Zr2PdPtSn2 (space group #6)
functional: r2SCAN
mean Bader charge (Zr): 1.71 e
mean Bader charge (Pd): -1.47 e
mean Bader charge (Pt): -1.90 e
mean Bader charge (Sn): -0.03 e

K4Sr2SnP4 (space group Cc)
functional: r2SCAN+rVV10
field gradient Vzz (Sn): -3.54 ×10²¹ V/m²
field gradient's asymmetry (Sn): 0.74

CrTa2O5N (space group #4)
functional: r2SCAN+U
elastic constant (C11): 297 GPa
elastic constant (C12): 198 GPa
elastic constant (C13): 153 GPa
elastic constant (C22): 297 GPa
elastic constant (C23): 154 GPa
elastic constant (C33): 456 GPa

C7H24NNaO5S2 (space group P-1)
functional: r2SCAN+rVV10
distance to the next valence band: 0.00 eV

Er2Te5O13 (space group #2)
functional: r2SCAN+rVV10
hole mass (at 9° from [101]): 1.2 m_e
hole mass (at 9° from the normal to the ac plane): 4.0 m_e
hole mass (at 22° from [10−1]): 5.6 m_e

YSc5Ag4 (space group P4/mmm)
functional: r2SCAN
colour CIELAB (L*): 73
colour CIELAB (a*): 4
colour CIELAB (b*): 4
colour CIELAB (C*): 6

Nb4NiSi (space group #124)
functional: r2SCAN
shear modulus: 110 GPa
Young's modulus: 280 GPa
Poisson ratio: 0.27
density: 7.96 g/cm³
hydrostatic bulk modulus: 200 GPa
universal anisotropy index: 0.03

LiSr2US5 (space group #36)
functional: r2SCAN
field gradient Vzz (Li): -0.155 ×10²¹ V/m²
field gradient's asymmetry (Li): 0.99
quadrupole coupling size (Li): 0.150 MHz
highest NQR line (Li): 0.086 MHz

CoFeTi4S8 (space group #2)
functional: r2SCAN
elastic constant (C24): 3.8 GPa
elastic constant (C25): -4.6 GPa
elastic constant (C26): -13.3 GPa
elastic constant (C34): 0.3 GPa
elastic constant (C35): 10.3 GPa
elastic constant (C36): -5.3 GPa

La3Mg2Co (space group #65)
functional: r2SCAN
quadrupole coupling size (Co): 41.3 MHz
highest NQR line (Co): 8.84 MHz

RuGa3 (space group #136)
functional: r2SCAN
energy above hull: 0.0 meV/atom
cohesive energy: 4.10 eV/atom
density: 7.34 g/cm³

Rb2MgBrCl3 (space group #71)
functional: HSE06
calculated least direct gap: 6.13 eV
calculated band gap with spin-orbit coupling: 5.74 eV

BaNi3Ag2 (space group #191)
functional: r2SCAN
absorption of a small sphere in water (400 to 700 nm): 19 μm²/μm³
absorption of a small sphere in water (700 to 1350 nm): 5.0 μm²/μm³

La3Au2Zn9 (space group #71)
functional: r2SCAN
remark: metallic, and in good metals electrons carry most of the heat
bulk over shear modulus: 2.72
longitudinal sound speed: 3.72 km/s
transverse sound speed: 1.85 km/s
mean sound speed: 2.07 km/s
Debye temperature: 229 K
minimum lattice thermal conductivity: 0.57 W/(m K)

VCr (space group #74)
functional: r2SCAN
wavelength (dip in reflectance): 740 nm
reflectance (dip in reflectance): 46 %

C14H11NO3 (space group P21)
functional: r2SCAN+rVV10
volume: 9.9 Å³/atom